First-principles data

## exchange reaction GaH<sub>2</sub>F(g) + AlH<sub>3</sub>(g) → GaH<sub>3</sub>(g) + AlH<sub>2</sub>F(g)
ωB97X-D3(BJ) results
distance between the newly bonded Ga and H atoms in the first product: 1.57 angstrom
Mayer bond order between the newly bonded Ga and H atoms in the first product: 0.96
q_Ga (Hirshfeld, product 1): 0.40 e
interatomic distance R(Al-F) of the newly created bond in the second product: 1.66 angstrom
Al–F Mayer bond order in the second product (new bond): 1.08
Hirshfeld (stockholder) charge on the second product's Al atom: 0.61 e